Computed values

According to PBEsol ΔSCF on r2SCAN+rVV10 geometries, a Si atom (bonded to N and 3 C; one of 2 alike) of intact adsorbed SiMe3(NHSiMe3) on amorphous HfO2 with 6.7 F atoms/nm² (at a coverage of 0.84/nm²) (remark: not checked against measurements; one small patch, and a learned potential made the glass; the surface is metastable, as it has a lower form) has a core-level Si 2p3/2 binding-energy shift (relative to Si bonded to N and 3 C in gaseous SiMe3(NHSiMe3)) of 0.39 eV.